Simulation summary

formula	space group	functional	remark	net magnetic moment [μB/atom]
Sr₂Sc₂O₅	Pmma	r2SCAN	-	0.00
Zr₆N₇	Cmcm	r2SCAN	-	0.00
Sc2SnS4	Pnma	r2SCAN	-	0.00
Ge₂ClF₃	P2₁2₁2₁	r2SCAN	-	0.00
Ca3Ru	Cmcm	r2SCAN	-	0.00
NiAlGe2	P-3m1	r2SCAN	-	0.00
Ba₂Ni₂O₅	R32	r²SCAN+U	-	0.00
Mn₇CrO₈	P4₂/mmc	r²SCAN+U	-	0.00
B27-TiB	-	r2SCAN	-	0.00
LiNi₃O₆	C2/m	r²SCAN+U+rVV10	the magnetic order is undecided	0.00
Mo2O5	P-1	HSE06	-	0.00
Rb3Mg4Ga4NOF24	Cm	r2SCAN	-	0.00